Simulation summary

ωB97M-V/C-PCM//B3LYP-D4 run on aqueous cleavage of the Hf-O bond of Hf(OH)3-OTi(OH)3 (a cluster model of doped or mixed HfO2) by HF, 3 additional explicit water molecules, 1 M etchant, pathway in which the metal first binds the incoming group (remark: this method missed its lab check; the metal has fewer neighbors than in many solids, so may react far more easily than its film; the metal may hold too few waters; ωB97M-V's barriers on metals are below measured ones; forms with a further bridge, which can be much lower, were left out) finished: free energy of activation ΔG_act (25 °C, max. rise from reactants or any prior minimum) = 85.8 kJ mol⁻¹, log10 of the Eyring rate constant per bond (s⁻¹) at 25 °C and 1 M etchant = -2.2
scalar-relativistic r2SCAN run on isolated neutral Ar–Sc diatomic system, lowest-lying electronic state obtained finished: energy of the next electron configuration found above the lowest at 2.8 Å separation = 0.08 eV, energy of the next electron configuration found above the lowest at 3 Å separation = 0.08 eV, energy of the next electron configuration found above the lowest at 3.25 Å separation = 0.07 eV, energy of the next electron configuration found above the lowest at 3.5 Å separation = 0.05 eV
PBE0-D3(BJ)//ωB97X-D3(BJ) run on the gas-phase dissociative ionization e⁻ + SnMe(OH)3 → SnMe(OH)2 + OH⁺ + 2 e⁻ (remark: not checked against measurements) finished: thermochemical threshold at 0 K = 16.72 eV
HSE06 hybrid DFT run on Si2N2O (Cmc21), C on N's site next to a vacancy of O, charge +2, spin 1/2, about C1 symmetry finished: integrated spin density summed over all C sites = 0.80 electrons, integrated spin density summed over all N sites = 0.09 electrons, integrated spin density summed over all O sites = 0.06 electrons, integrated spin density summed over all Si sites = 0.06 electrons
PBE0-D3(BJ)/SMD//B3LYP-D4 run on the aqueous cleavage of the Zn-O bond of Zn(OH)(H2O)2-OIn(OH)2(H2O) (a cluster model of an oxide of In, Ga, Zn or Sn, such as IGZO or ITO) by F⁻, 3 further explicit waters, etchant at 1 mol/L, a path on which the metal first binds the new group (remark: this method missed its lab check; the change with temperature is unreliable; the metal has fewer neighbors than in many solids, so may react far more easily than its film; the metal may hold too few waters; ωB97M-V's barriers on metals are below measured ones; forms with a further bridge, which can be much lower, were left out) finished: log10 of the Eyring rate constant per bond (s⁻¹) at 80 °C and 1 M etchant = 6.5
r2SCAN with a full core hole run on amorphous In-Ga-Zn oxide (In:Ga:Zn = 2:1:2), O atom (neighbours Ga at 1.82 Å (which has 4 O), Zn at 1.88 Å (4 O), In at 2.13 Å (6 O)), defect-free, quenched sample 2, 1 eV broadening, energy scale calibrated to ZnO's measured peak (remark: such values missed their lab check; a learned potential made the glass) finished: O K-edge absorption threshold (taken at a cross-section of 0.25 Mb) = 532.39 eV, center of gravity of the O K-edge absorption from 528 to 548 eV = 538.70 eV, E_peak (O K-edge XAS, peak 1 of 2) = 534.4 eV, O K-edge NEXAFS peak energy (2nd peak out of 2) = 536.7 eV
DD-PBE0 on HSE06 geometries run on wurtzite AlN (P63mc), Ge on N's site, charge +2, spin 3/2, about C3v symmetry, nucleus: Al with 4 N at 1.85 to 1.94 Å and 1 Al at 2.61 Å, 4.63 Å from the atom with the most spin, mean of 3 alike finished: integrated spin magnetization in the atom's Voronoi volume = 0.009 electrons
RPBE run on a single Ru adatom on Co(0001) with Al in a quarter of its top layer (remark: the same calculation in r2SCAN+rVV10 missed its lab check on metal adatoms; the added element's arrangement is assumed) finished: adatom binding energy relative to the free atom (negative = bound) = -4.325 eV
r2SCAN+rVV10 run on amorphous Al2O3 surface bearing 7.2 OH groups per nm², reaction [C6H6N]* + WF6 → F* + [C6H6N]WF5 at a full inhibitor layer of aniline (bound by aniline + OH* → C6H6N* + H2O; 4.5 per nm²), cell footprint 1.11 nm² (remark: not checked against measurements; one patch of a glass that a learned potential made; the slab has a lower form) finished: reaction energy from the separated reactants to the separated products = 0.66 eV
ωB97M-V without VV10//ωB97X-D3(BJ) run on gaseous TaCl5(C2H4), name: pentachloro(ethylene)tantalum finished: electric dipole moment = 2.18 D
HSE06 (relaxed in HSE06) run on Cl on O's site in amorphous In-Ga-Zn oxide (In:Ga:Zn = 3:2:1), at an O site originally bonded to Ga at 1.88 Å, Zn at 1.98 Å, In at 2.36 Å, In at 2.58 Å (remark: a learned potential made the glass; not checked against measurements; one site in one model) finished: V_O filling energy per ½Cl2 (charge 0 vacant, +1 occupied, εF at the CBM, negative if energy is released) = -2.75 eV, V_O filling energy per ½Cl2 (charge +2 vacant, +1 occupied, εF at the CBM, negative if energy is released) = -2.83 eV
rev-vdW-DF2 run on dissociation of adsorbed Al(N(CH3)2)3I into adsorbed Al(N(CH3)2)3 and I on Al-terminated Al3Ti(110) finished: TS Al···I distance (bond cleavage) = 3.52 Å, absolute value of the transition-state imaginary frequency, frozen slab = 33 1/cm, net Bader charge of the adsorbate at the transition state = -1.17 e, ΔZPE‡ (forward) = -0.04 eV
rev-vdW-DF2//r2SCAN+rVV10 run on a-SiO2 surface, OH coverage 4.1 nm⁻², etch step (*O)3Si(OH) + H2O(g) + H2O(g) → (*O)2Si(OH)2 + *OH + H2O(g) (H2O breaking the Si-O back bond, with a second H2O as the proton's relay), one Si at the site coordinated before the step to O at 1.59, 1.61, 1.64 and 1.65 Å, 1.45 nm² simulation cell (remark: not checked against measurements; a better way to the gas may need less; one patch of a glass that a learned potential made; one site of one small amorphous model; the surface is metastable, as it has a lower form) finished: desorption energy of the volatile product = 0.68 eV
rev-vdW-DF2 run on an adlayer of NO on Si/Ti-terminated C54-TiSi2(131) (axes a < b < c), 1.11 nm² cell finished: work function of the adsorbate-covered surface at 10.9 per nm² = 6.76 eV, mean net charge per adsorbate from Bader analysis, coverage 10.9 per nm² = -1.42 e
CCSD(T)//ωB97X-D3(BJ) run on gaseous Cd(OH)2, name: dihydroxocadmium (remark: not checked against measurements) finished: vertical ionisation energy (VIE) = 10.82 eV, ionization energy (adiabatic) = 10.46 eV, EA_vert = 0.20 eV, adiabatic electron affinity Eea = 0.69 eV, vertical photodetachment energy of the anion = 1.54 eV
r2SCAN+rVV10 run on 180° domain wall on the (10-10) plane in wurtzite CuBr, zigzag-oriented inversion boundary, IDB* structure finished: mean bond distance around Cu atoms in the domain interior = 2.432 Å, ⟨d(Cu)⟩ at the DW = 2.486 Å, mean bond length of Cu at the moving wall's transition state = 2.493 Å